Simulation summary

Formula & Case & Functional & Remark & Result \\
\hline
Re solute at the Ru(0001)∥bcc-Ta(110) CSL interface & substitutional solute, most open Ru site, 0.76 nm² of interface per solute atom, 6:5 commensurate surface cells, in-plane rotation 19.5°, tantalum strained 0.2% and -1.8% & r²SCAN & not checked against measurements; an idealized interface, with no sites tried inside the Ta & solute segregation energy, referenced to a substitutional site in bulk Ru (negative values favour segregation) 0.26 eV \\
Pd at the [12̄10](202̄1) STGB in hcp Ru (tilt axis [12̄10], boundary plane (202̄1)) & A = 0.72 nm² per solute & r²SCAN & this method missed its lab check & lowest segregation energy, referenced to a substitutional site in bulk Ru (negative values favour segregation) -0.58 eV \\
Ru(0001)/double-layer graphene coincidence interface containing Cl & solute coverage of one atom per 0.82 nm², surface unit cells matched 13:16, relative rotation 13.9°, -1% and -1% strain on graphene & RPBE+D4 & not checked against measurements; an idealized interface, with no sites tried inside the graphene; its dispersion energy is unsure; its electronic state is unsure & lowest segregation energy, referenced to a substitutional site in bulk Ru (negative values favour segregation) -3.00 eV \\